| Formula | Case | Method | Remark | Result |
|---|---|---|---|---|
| aqueous-phase scission of the silicon–oxygen bond in Si(OSiH3)2(OH)-OH (a molecular model for SiO2) by the H2F3⁻ ion | 3 added explicit waters, c(etchant) = 1 mol/L, along the associative path | PBE0-D3(BJ)/SMD//B3LYP-D4 | this method missed its lab check | Gibbs energy barrier at 25 °C (largest rise from the reactants or any minimum reached first) 56.5 kJ/mol; log10 of the Eyring rate per bond in s⁻¹ (25 °C, 1 mol/L of etchant) 2.9 |
| In–O bond cleavage in In(OH)F(H2O)-OIn(OH)2(H2O) (a cluster model of In2O3) by HF together with H3O⁺ in aqueous solution | 3 additional explicit water molecules, 1 M preassociated etchant, incoming ligand binds to the metal first | LC-ωPBE-D3(BJ)/SMD//B3LYP-D4 | this method missed its lab check; a structure keeps a stray imaginary mode; the metal has fewer neighbors than in many solids, so may react far more easily than its film; the metal may hold too few waters; ωB97M-V's barriers on metals are below measured ones; forms with a further bridge, which can be much lower, were left out | Gibbs energy barrier at 25 °C (largest rise from the reactants or any minimum reached first) 52.5 kJ/mol; log10 of the Eyring rate per bond in s⁻¹ (25 °C, 1 mol/L of preassociated etchant) 3.6 |
| aqueous cleavage of the B-O bond of B(OH)F-OSi(OH)3 (a cluster model of borosilicate glass) by F⁻ with NH4⁺ | associative reaction path, 1 M etchant as a preformed complex, 3 added explicit waters | LC-ωPBE-D3(BJ)/SMD//B3LYP-D4 | this method missed its lab check; rough, as its top isn't a saddle | Gibbs energy barrier at 25 °C (largest rise from the reactants or any minimum reached first) 83.3 kJ/mol; log10 of the Eyring rate per bond in s⁻¹ (25 °C, 1 mol/L of preassociated etchant) -1.8 |
| hydrolysis of the Si–Si bond in the SiGe cluster model Si(OH)3-Si(GeH3)3 in aqueous solution | extra explicit H2O: 3, medium: pure water, mechanism: direct with no adduct | PBE0-D3(BJ)/SMD//B3LYP-D4 | this method missed its lab check | Gibbs energy barrier at 25 °C (largest rise from the reactants or any minimum reached first) 81.4 kJ/mol; log10 of the Eyring rate per bond in s⁻¹ (25 °C, in pure water) -1.5 |
| Ge–Si bond-breaking reaction in the etching of SiGe by aqueous HF2⁻ with NH4⁺, modeled by the Ge(SiH3)3-SiH3 cluster | 3 additional explicit water molecules, 1 M preassociated etchant, direct pathway without adduct formation | ωB97M-V/C-PCM//B3LYP-D4 | this method missed its lab check; ωB97M-V's barriers for Ge and SiGe are far above those from measured etch rates | Gibbs energy barrier at 25 °C (largest rise from the reactants or any minimum reached first) 191.5 kJ/mol; log10 of the Eyring rate per bond in s⁻¹ (25 °C, 1 mol/L of preassociated etchant) -20.8 |
| rupture of the W–N bond of WO2(OH)-NHWO2OH (a molecular model of the oxidised surface of tungsten nitride) by the OH⁻ anion in water | 3 more waters included explicitly, 1 mol dm⁻³ etchant, proceeds by hydrolysis | ωB97M-V/SMD//B3LYP-D4 | this method missed its lab check; the metal has fewer neighbors than in many solids, so may react far more easily than its film; the metal may hold too few waters; ωB97M-V's barriers on metals are below measured ones; forms with a further bridge, which can be much lower, were left out | Gibbs energy barrier at 25 °C (largest rise from the reactants or any minimum reached first) 14.6 kJ/mol; log10 of the Eyring rate per bond in s⁻¹ (25 °C, 1 mol/L of etchant) 10.2 |
| the aqueous cleavage of the Ge-Ge bond of Ge(OGeH3)3-GeH3 (a cluster model of germanium under its native oxide) by HF2⁻ | 3 further explicit waters, etchant at 1 mol/L, associative path | r2SCAN-D4/SMD//B3LYP-D4 | this method missed its lab check; rough, as its top isn't a saddle; ωB97M-V's barriers for Ge and SiGe are far above those from measured etch rates | Gibbs energy barrier at 25 °C (largest rise from the reactants or any minimum reached first) 139.3 kJ/mol; log10 of the Eyring rate per bond in s⁻¹ (25 °C, 1 mol/L of etchant) -11.6 |
| Si–F bond cleavage in Si(OH)3-F by H2O in aqueous solution | 1 additional explicit water molecule(s), neat water, associative pathway | DLPNO-CCSD(T)/CBS//B3LYP-D4 plus ωB97M-V/SMD solvation | this method missed its lab check | Gibbs energy barrier at 25 °C (largest rise from the reactants or any minimum reached first) 106.9 kJ/mol; log10 of the Eyring rate per bond in s⁻¹ (25 °C, in pure water) -5.9 |
| aqueous cleavage of the Si-Ge bond of SiH2-Ge on an edge of a ten-atom cage cut from silicon and capped with H, as on a (100) face, with Si elsewhere (a cluster model of SiGe) by OH⁻ | 3 more waters included explicitly, 1 mol dm⁻³ etchant, proceeds directly with no adduct | LC-ωPBE-D3(BJ)/SMD//B3LYP-D4 | this method missed its lab check; ωB97M-V's barriers for Ge and SiGe are far above those from measured etch rates | Gibbs energy barrier at 25 °C (largest rise from the reactants or any minimum reached first) 59.3 kJ/mol; log10 of the Eyring rate per bond in s⁻¹ (25 °C, 1 mol/L of etchant) 2.4 |
| the aqueous cleavage of the Si-N bond of Si(NHSiH3)(NH2)2-NH2 (a cluster model of silicon nitride) by HF with HCl | 3 further explicit waters, etchant at 1 mol/L, its parts already together, an alternative to the lowest path found, associative path | ωB97M-V/SMD//B3LYP-D4 | this method missed its lab check; ωB97M-V's Si-N barriers are far below those from measured etch rates | Gibbs energy barrier at 25 °C (largest rise from the reactants or any minimum reached first) 30.3 kJ/mol |
| aqueous Si(OH)F2-GeH3 + F⁻ reaction (Si–Ge cleavage, SiGe cluster model) | 3 added explicit waters, c(etchant) = 1 mol/L, along the associative path | ωB97M-V/C-PCM//B3LYP-D4 | this method missed its lab check; ωB97M-V's barriers for Ge and SiGe are far above those from measured etch rates | Gibbs energy barrier at 25 °C (largest rise from the reactants or any minimum reached first) 45.8 kJ/mol; log10 of the Eyring rate per bond in s⁻¹ (25 °C, 1 mol/L of etchant) 4.8 |
| Ge-O bond breaking by HF(aq) in GeO2 modeled as a Ge(OH)3-OGe(OH)3 cluster | 6 added explicit waters, c(etchant) = 1 mol/L, along the associative path | PBE0-D3(BJ)/SMD//B3LYP-D4 | this method missed its lab check | Gibbs energy barrier at 25 °C (largest rise from the reactants or any minimum reached first) 18.9 kJ/mol; log10 of the Eyring rate per bond in s⁻¹ (25 °C, 1 mol/L of etchant) 9.5 |